| crystal | space group | case | theory | remark | result |
|---|---|---|---|---|---|
| V substituting for Si close to the interface of SiO2 with the polar 4H-SiC surfaces | - | in 4H-SiC at a depth of 1.3 Å from its C-face (000-1) interface with SiO2 (no. 2), 4 C in the site's first shell | HISS | one site in one model; a metastable level in HSE06; includes a wider rearrangement of the stack; not converged with the cell's size | thermodynamic charge-state transition energy (-2/-3) measured from the valence band top of 4H-SiC 3.50 eV |
| zinc-blende GaAs | F-43m | As on Ga's site next to O on As's site, charge -1 | r²SCAN | such values missed their lab check; one k-point can split like atoms by about 0.3 eV | initial-state As 3d BE shift vs. pristine bulk (one atom, 4.2 Å from defect center) -0.27 eV; initial-state As 3d BE shift vs. the perfect crystal (avg. of 2 atoms, 4.6 Å from defect center) -0.29 eV |
| a-In–Ga–Zn–O with cation ratio In:Ga:Zn = 1:2:1 | - | O atom (neighbours Ga at 1.81 Å (which has 4 O), In at 2.07 Å (4 O), In at 2.42 Å (6 O); 2.03 Å from the defect) at an O vacancy (charge +2; the missing O was bonded to 1 In and 2 Ga; nearest metals Ga at 2.0 Å, In at 2.4 Å, Ga at 3.0 Å, Ga at 3.1 Å and Ga at 3.2 Å), spectrum broadened by 1 eV, photon energies calibrated using the experimental ZnO peak | r²SCAN with half a core hole | not checked against measurements; a learned potential made the glass | O K-edge σ_abs at peak 1 of 4 1.05 Mb; absolute height of the 2nd of 4 peaks in the oxygen K-edge absorption spectrum 0.83 Mb; σ_peak (O K-edge XAS, peak 3 of 4) 0.87 Mb; σ_abs at the 4th of 4 O K-edge maxima 0.54 Mb |
| abstraction TS for SnCl4(g) + SiCl3(g) → SnCl3(g) + SiCl4(g) | - | doublet-state reaction | ωB97X-D3(BJ) | - | Sn-Cl distance (breaking bond) 2.40 Å; Sn-Cl Mayer bond order (breaking bond) 0.77; d(Si–Cl) of the forming bond 2.59 Å; MBO of the forming Si–Cl bond 0.40 |
| amorphous Ga-Zn-O with Ga:Zn = 5:1 | - | O atom (bonded to 3 Ga; 3.49 Å from the defect) at interstitial H (charge -1; as a hydroxyl; nearest metals Zn at 2.5 Å, Ga at 2.5 Å, Ga at 2.5 Å, Ga at 2.6 Å and Ga at 2.8 Å) | r²SCAN | not checked against measurements; a learned potential made the glass; metals trap two of the electrons; includes a lasting rearrangement of the glass; without the cell's charged background, about 0.2 eV higher per unit of positive charge; with the core hole its sign may differ | ΔEB(O 1s, initial state) with respect to the pristine-film O average -0.08 eV; initial-state O 1s core-level binding energy shift relative to the same atom in the defect-free structure -0.52 eV |
| hydroxylated α-cristobalite SiO2(101) (single silanols, 4.9 OH/nm²) | - | reaction O-InMe2* + MeNH2 → O-InMe(NHMe)* + CH4 (co-reactant's ligand exchange; following O-H* + InMe3 → O-InMe2* + CH4; the grafted In is bonded to one O and one OH of the surface), cell area 1.63 nm² | rev-vdW-DF2//r²SCAN+rVV10 | not checked against measurements; includes a rearrangement of the surface | energy change on reactant adsorption (adsorbed minus separated) -0.99 eV |
| hydroxylated m-HfO2(-111) surface (OH coverage: 2.3 nm⁻² terminal, 2.3 nm⁻² bridging) | - | band of the antisymmetric Hf-O stretch of O bonded to three Hf and Mo (mixed with the Hf-O stretch of OH bonded to two Hf; the higher in wavenumber of 2 such; one mode per cell) at the reacting site after the step O-H* + MoF6 → O-MoF5* + HF, 1.3 nm² surface cell | r²SCAN+rVV10 | not checked against measurements; other bonds also changed, which the equation doesn't show; the product may have lower forms; less sure, as it couples to atoms that were held | IR intensity per cell with the field normal to the surface 8.6 km/mol |
| gaseous Se(NH2)(NHtBu)⁻ | - | doublet, anion of: amido(tert-butylamido)selenium | ωB97X-D3(BJ) | the ion is at best metastable | shortest Se–N bond length (central atom to ligand) 2.073 Å; largest Se–N separation between centre and ligand 2.094 Å; nitrogen–selenium–nitrogen angle 151 ° |
| an O vacancy with added 2 H near the interface of amorphous Al2O3 on amorphous In3GaZn2O8 | - | 0.4 Å into the amorphous Al2O3 from interface 1 | HSE06 | one site in one model; one charge is only metastable; the passivant doesn't stay bonded at the defect; its depth differs with its charge; this method missed its lab check | ε(+4/+2) − E_VBM, a-In3GaZn2O8 2.76 eV |
| hexagonal La2O3 | P-3m1 | Y on La's site next to a vacancy of O, in its lowest form at each charge | HSE06 | not checked against measurements | relaxation volume at charge +1, Fermi level at the top of the valence band -1.9 Å^3; trace of the relaxation volume tensor for q = +1, EF at the CBM -1.1 Å^3 |
| F_O substitutional defect in an Ru(0001)/amorphous Al2O3/Ru(0001) metal-insulator-metal stack | - | 3-fold Al-coordinated site in a-Al2O3, 4.3 Å from the electrode's outermost plane at interface 1, 10.5×10¹³ cm⁻² | LAK | one site in one model; not checked against measurements | formation energy with EF at the electrode Fermi level, relative to F2 and O2 molecules -0.27 eV |
| reaction Si2H6* + Cl* → SiH3SiH2* + HCl* on Ru/Si-terminated CsCl-type RuSi(110) precovered with 7.2 Cl per nm² | - | supercell area of 0.97 nm² | harmonic transition-state theory on r²SCAN+rVV10//rev-vdW-DF2 | the same calculation in rev-vdW-DF2 missed its lab check on clean surfaces' barriers; an adsorbed state may be short-lived; the surface itself rearranges; an adsorbate has partly split; the barrier may be far too high, as the path may not begin at the reactant's lowest pose; the layer rearranges into a higher form than its reference, and a lower one may exist | log₁₀(k_−1/s⁻¹), reverse step, per site with θ = 1 for each reacting adsorbate, T = 300 °C 4.0 |